{"compound": "bare W(110)", "system": "one impact of a neutral 25 eV F atom, incident along the normal, on a line that passes 0.87 Å from W at the top and 0.84 Å from W 2.1 Å below the top, slab at 0 K", "method": "r²SCAN molecular dynamics", "remark": "not checked against measurements; one trajectory, not a mean", "outgoing kinetic energy of the scattered fluorine projectile [eV]": 17.71, "scattered F energy normalized to its incident energy [%]": 70.8, "F reflection angle (from the surface normal) [degrees]": 61, "angle through which the reflected F projectile is deflected from its original direction [degrees]": 119}